HSE06 hybrid DFT run on AgBr4CuZn (#1), P1-ordered, unlike-pair fraction 67% (remark: doubtful: it includes the strain energy of another functional's geometry) finished: total energy with respect to the P222-ordered phase = 16.23 meV/atom